First-principles data

With RPBE ΔSCF on r²SCAN+rVV10 geometries, we obtain for a surface Pt atom (bonded to H and 9 Pt; 0.1 Å above the adsorbate-free surface's top heavy atom) beside the adsorbed product of the step OH* → O* + H* (earlier: OH is adsorbed alone) on bare Pt(111) (coverage 0.94 per nm²) (remark: the program warned about the relaxation's electronic state; the product may have lower forms) a BE(Pt 4f7/2) relative to the Fermi edge with single-line experimental calibration of 71.52 eV and a Pt 4f7/2 core-level shift with respect to the substrate line of 0.46 eV.